r2SCAN on r2SCAN+rVV10 geometries run on bare alpha-Al2O3 (0001), surface Al atom (bonded to 3 O, and to F of the adsorbate; 0.5 Å above the adsorbate-free surface's top heavy atom; one of 2 alike) beside reacted WF6 (split into F4W (on Al and O) and 2 × F (on Al)), surface coverage 0.73 nm⁻² (remark: other products may be lower) finished: Bader charge of Al (ground state) = 2.49 e, Bader charge of Al (with the core hole, counting its charge) = 3.00 e, range of the initial-state Al 2p3/2 shifts over the like atoms (highest less lowest) = 0.27 eV
r2SCAN run on AlN, point defect O(N), net charge +1 e finished: Bader charge of Al (mean over 4 atoms 2.0 Å from the defect's centre) = 2.41 e, Bader charge of N (mean over 3 atoms 3.0 Å from the defect's centre) = -2.40 e, Bader charge of N (mean over 8 atoms 3.1 Å from the defect's centre) = -2.40 e